Calculated properties

1. Hf3Zr2TiGe3 (Amm2): SG4 (remark: doubtful: it includes the strain energy of another functional's geometry) alloy formation enthalpy from the P-62m parent compounds HfTiGe and HfZrGe 9.888 meV atom⁻¹